Simulation summary

Task: estimate the r²SCAN result for V_O + N near the interface of a-HfO2 on a-InGaZn4O7 (0.9 Å deep in a-InGaZn4O7, measured from interface 2) (remark: one site in one model; includes a wider rearrangement of the stack; not checked against measurements).
Answer: passivation reaction energy at the midgap Fermi level of amorphous InGaZn4O7, chemical potential set by N2 molecules (negative if exothermic) -1.31 eV and passivation reaction energy with NH3 as source and 3/2 H2 as by-product, EF at mid-gap of amorphous InGaZn4O7 (negative if exothermic) -0.33 eV

Q: What does HSE give for N-decorated O vacancy near the interface of amorphous SiO2 on amorphous InGaZnO4 (interface model 2) (5.7 Å deep in a-SiO2, measured from interface 1) (remark: one site in one model; not checked against measurements)?
A: The passivation reaction energy at the midgap Fermi level of amorphous InGaZnO4, chemical potential set by N2 molecules (negative if exothermic) is 1.04 eV and the passivation reaction energy with NH3 as source and 3/2 H2 as by-product, EF at mid-gap of amorphous InGaZnO4 (negative if exothermic) is 2.15 eV.

Task: estimate the r²SCAN result for V_O + N near the interface of a-Al2O3 on a-In3GaZn2O8 (0.4 Å deep in a-Al2O3, measured from interface 2) (remark: one site in one model; a nearby site is lower; a lower state of another sort isn't counted; includes a wider rearrangement of the stack; a lower structure may be missing; not checked against measurements).
Answer: passivation reaction energy at the midgap Fermi level of amorphous In3GaZn2O8, chemical potential set by N2 molecules (negative if exothermic) 1.95 eV and passivation reaction energy with NH3 as source and 3/2 H2 as by-product, EF at mid-gap of amorphous In3GaZn2O8 (negative if exothermic) 2.94 eV

Task: estimate the HSE result for an O vacancy with added N near the interface of amorphous Al2O3 on amorphous InGaZn4O7 (0.1 Å into the amorphous Al2O3 from interface 1) (remark: one site in one model; a nearby site is lower; a lower state of another sort isn't counted; a lower structure may be missing; includes a wider rearrangement of the stack; not checked against measurements).
Answer: passivation reaction energy at the midgap Fermi level of amorphous InGaZn4O7, chemical potential set by N2 molecules (negative if exothermic) 2.19 eV and passivation reaction energy with NH3 as source and 3/2 H2 as by-product, EF at mid-gap of amorphous InGaZn4O7 (negative if exothermic) 3.30 eV

Task: estimate the r²SCAN result for V_O + N near the interface of a-Al2O3 on a-InGaZnO4 (1.5 Å deep in a-InGaZnO4, measured from interface 1) (remark: one site in one model; a nearby site is lower; a lower state of another sort isn't counted; a lower structure may be missing; not checked against measurements).
Answer: passivation reaction energy at the midgap Fermi level of amorphous InGaZnO4, chemical potential set by N2 molecules (negative if exothermic) 2.18 eV and passivation reaction energy with NH3 as source and 3/2 H2 as by-product, EF at mid-gap of amorphous InGaZnO4 (negative if exothermic) 3.17 eV